{"compound": "C-type Y₂O₃", "system": "Hf_Y-N_O, charge 0, on the Y site with 6 O at 2.25 to 2.33 Å, atom: N with 1 Hf at 2.03 Å and 3 Y at 2.27 to 2.35 Å, part of the defect", "method": "PBEsol ΔSCF on r2SCAN geometries", "remark": "such values missed their lab check", "core-level N 1s binding-energy shift (relative to N on O's site at charge -1) [eV]": 0.70}
{"compound": "bare α-Al2O3(0001)", "system": "N atom (bonded to 2 C and Al, and to Al of the surface; one of 3 alike) of intact adsorbed Al(NMe2)3, coverage 0.73 per nm²", "method": "PBEsol ΔSCF on r2SCAN+rVV10 geometries", "remark": "not checked against measurements; partly dissociated, with a bond stretched by over 18%", "core-level N 1s binding-energy shift (relative to N bonded to 2 C and Al in gaseous Al(NMe2)3) [eV]": 0.39}
{"compound": "GaN(10-10), with one F on each top Ga and one H on each top N", "system": "N atom (in C8H25HfN4; bonded to H, 2 C and Hf; donating an H bond to N) of reacted Hf(NMe2)4 (turned into C8H25HfN4 (with H from the slab, on F)), coverage 1.01 per nm²", "method": "HSE06 ΔSCF on r2SCAN+rVV10 geometries", "remark": "not checked against measurements; other products may be lower", "core-level N 1s binding-energy shift (relative to N bonded to 2 C and Hf in gaseous Hf(NMe2)4) [eV]": 2.52}
{"compound": "Si(111) surface with each outermost Si atom capped by one F atom", "system": "N atom (bonded to 2 C, and to Si of the surface) of intact adsorbed pyridine, adsorbed at an areal density of 0.87/nm²", "method": "r2SCAN ΔSCF on r2SCAN+rVV10 geometries", "remark": "not checked against measurements; an idealized termination", "core-level N 1s binding-energy shift (relative to N bonded to 2 C in gaseous pyridine) [eV]": 2.42, "initial-state part of the N 1s shift (relative to N bonded to 2 C in gaseous pyridine) [eV]": 4.35, "final-state (screening) part of the N 1s shift (relative to N bonded to 2 C in gaseous pyridine) [eV]": -1.93}
{"compound": "wurtzite AlN", "system": "Ge_Al-Sc_Al, charge -1, atom: N with 3 Al at 1.89 to 1.90 Å and 1 Ge at 1.99 Å, 2.0 Å from the defect", "method": "PBEsol ΔSCF on r2SCAN geometries", "remark": "such values missed their lab check", "core-level N 1s binding-energy shift (relative to the perfect crystal) [eV]": -0.30}
{"compound": "Si₃N₄ capped with SiO₂", "system": "N atom (bonded to 3 Si at 1.75 to 1.76 Å; 4.8 Å from the defect's centre; 5.0 Å into the amorphous Si3N4 from the other interface) at an N vacancy (charge -3; 6.2 Å into the amorphous Si3N4 from the interface) in a stack", "method": "HSE06 ΔSCF", "remark": "atoms' shifts narrowly missed their lab check; one small model of the interface; not converged with the cell's size", "core-level N 1s binding-energy shift (relative to the same atom without the defect) [eV]": -1.38}
{"compound": "bare non-crystalline InGaZnO₄", "system": "N atom (in C2H6N; bonded to 2 C, and to Ga and In of the surface) of the adsorbed product of the step Hf(NMe2)3* → Hf(NMe2)2* + NMe2* (earlier: Hf(NMe2)4 dissociates at its bond to NMe2), adsorbed at an areal density of 0.86/nm²", "method": "PBEsol ΔSCF on r2SCAN+rVV10 geometries", "remark": "not checked against measurements; one small patch, and a learned potential made the glass; the product may have lower forms", "core-level N 1s binding-energy shift (relative to N bonded to 2 C and Hf in gaseous Hf(NMe2)4) [eV]": 1.90}
{"compound": "Si₃N₄ on (111)-oriented Si", "system": "N atom (bonded to 3 Si at 1.69 to 1.77 Å; 3.5 Å from the defect's centre; 0.7 Å into the amorphous Si3N4 from the interface) at an N vacancy (charge +1; 1.2 Å into the amorphous Si3N4 from the interface) in a stack", "method": "r2SCAN ΔSCF on HSE06 geometries", "remark": "atoms' shifts narrowly missed their lab check; one small model of the interface; atoms move off their sites", "core-level N 1s binding-energy shift (relative to the same atom without the defect) [eV]": 0.43}